First-principles data

[DFT (r2SCAN)] Ge, substitutional Cr atom, defect charge -1, spin magnetic moment 3 μ_B: minimum chromium–germanium separation r_min = 2.44 Å, k_stretch(Cr–Ge) for the nearest Ge = 7.7 eV/Å², distance from Cr to each of its 2nd to 4th closest Ge neighbours = 2.44 Å, bond-stretching force constant between chromium and each of its 2nd to 4th closest germanium atoms = 7.0 eV/Å²